formula, functional, remark, breaking Sc-C bond distance at the TS [Å], "absolute value of the transition-state imaginary frequency, frozen slab [cm^-1]", Bader charge on the adsorbate in the transition state (net) [e], ZPE correction to the forward barrier [eV]
elementary step Sc(CH3CH(CH2)CH3)I2* → ScI2* + CH3CH(CH2)CH3* over Al–Sc-terminated Al3Sc(111), rev-vdW-DF2, the saddle is mainly another motion than the bond's breaking, 2.60, 56, -0.46, -0.04